r2SCAN predicts that Y2CuGe2O8 (Cm) has a VB1–VB2 splitting in the spin channel of the VBM of 0.00 eV.